NiSi (space group Pnma, orthorhombic), F in an interstitial position (F(i)), another low site, F takes a site of Si and pushes that atom out, F next to 1 Si and 2 Ni, host Si displaced off the lattice sites, 0.64 Å from the nearest ideal Si site / r2SCAN (remark: not checked against measurements) / relative energy (above r2SCAN's most stable site, which has F next to 1 Si and 2 Ni, host Si displaced off the lattice sites; without zero-point energy): 0.15 eV
Au (space group Fm-3m), interstitial H, another low site, H next to 3 Au, 1.73 Å from the nearest ideal Au site / r²SCAN+rVV10 on rescaled r²SCAN geometries (remark: not checked against measurements) / relative energy (above r2SCAN's most stable site, which has H next to 4 Au; without zero-point energy): 0.12 eV